Simulation summary

crystal & case & method & remark & log10 of the rate constant of crossing the barrier in s⁻¹ (100 °C) & log10 of the rate constant of crossing the barrier in s⁻¹ (200 °C) & log10 of the rate constant of crossing the barrier in s⁻¹ (300 °C) & log10 of the rate constant of crossing the barrier in s⁻¹ (400 °C) \\
\hline
a-SiO2 at a surface coverage of 4.1 OH/nm² & reaction O-H* + O-BH2* → (O)2BH* + H2 (later ligand exchange; following O-H* + BH3 → O-BH2* + H2; the grafted B is bonded to one O and one OH of the surface), 1.45 nm² supercell & transition-state theory on HSE06-D3(BJ)//r²SCAN+rVV10 & r2SCAN+rVV10 missed its lab check on barriers; one patch of a glass that a learned potential made & 0.2 & 2.9 & 4.6 & 5.9 \\